First-principles data

When chalcopyrite CuAlS₂ is calculated with r²SCAN, the E_f is -0.98 eV/atom.

We ran r2SCAN+rVV10 on Ba₅PrCoHf₅O₁₈ in #146 and found that its E_f is -3.46 eV/atom.

We ran r²SCAN on Zr₇I₆Br₈ in #146 and found that its E_f is -1.28 eV/atom.

We ran r²SCAN on Ti₃C₂S in #194 and found that its E_f is -1.28 eV/atom.

When Sr₂Ga₂O₅ in #46 is calculated with HSE, the E_f is -2.40 eV/atom.

We ran r2SCAN+U on CaMn4O5 in R-3m and found that its E_f is -2.22 eV/atom.

When Ga₂Se₃ in #12 is calculated with HSE, the E_f is -0.68 eV/atom. In experiments on Ga2Se3 (phase not stated), the formation enthalpy is -406 kJ/mol.

We ran r²SCAN on half-Heusler ThNiSn and found that its E_f is -0.73 eV/atom.

We ran r²SCAN on HoAl3 in R-3m and found that its E_f is -0.47 eV/atom.

When SrZn₂N₂ in #164 is calculated with HSE, the E_f is -0.29 eV/atom.

When La₃Bi₂Te in #71 is calculated with r²SCAN, the E_f is -1.51 eV/atom.

When LiCuSn2TeSe2 in R3m is calculated with HSE, the E_f is -0.51 eV/atom.

When Ru₄Os₅Ga₃Al₃Si₉ in #2 is calculated with GGA-PBEsol, the E_f is -0.55 eV/atom.

We ran HSE on Sr₂Ca₂Bi₃PaO₁₂ in #1 and found that its E_f is -2.30 eV/atom.

When CuB₃SeS₃ in #12 is calculated with r²SCAN, the E_f is -0.35 eV/atom.

When Rh₃InBi₂ in #174 is calculated with rev-vdW-DF2, the E_f is -0.13 eV/atom.

When BaMgCdAs₂ in #129 is calculated with HSE06+D3, the E_f is -0.93 eV/atom.

We ran GGA-PBEsol on Hf₄Ru₇As₆ in #229 and found that its E_f is -0.68 eV/atom.

We ran r²SCAN on Y2SbO4(AsO4) in P2/c and found that its E_f is -2.58 eV/atom.

We ran r²SCAN on Pd₁₆Se₇ in #217 and found that its E_f is -0.23 eV/atom.

When Na9Be3B10O21(BO3) in R3 is calculated with r²SCAN, the E_f is -2.46 eV/atom.

We ran r²SCAN on YBi₂AlO₆ in #146 and found that its E_f is -2.35 eV/atom.

When Sc₃TaO₇ in #8 is calculated with r²SCAN, the E_f is -3.56 eV/atom.

We ran r²SCAN on LiSrPO₄ in #159 and found that its E_f is -2.93 eV/atom.